Rb2LiIrH6 (space group P-3m1, trigonal)
functional: r2SCAN+SOC
valence spin splitting: 0.00 meV
valence spin splitting coefficient α: 0.00 eV Å
conduction spin splitting: 0.00 meV
conduction spin splitting coefficient α: 0.00 eV Å

Ca2Mg2GeSi (space group P4mm, tetragonal)
functional: r2SCAN+SOC
valence spin splitting: 0.00 meV
conduction spin splitting: 0.00 meV

GaGeS3 (space group C2/m, monoclinic)
functional: r2SCAN+SOC
valence spin splitting: 0.00 meV
valence spin splitting coefficient α: 0.00 eV Å
conduction spin splitting: 0.00 meV
conduction spin splitting coefficient α: 0.00 eV Å

SrPbMo2O8 (space group I-4m2, tetragonal)
functional: r2SCAN+SOC
valence spin splitting: 0.00 meV
conduction spin splitting: 60 meV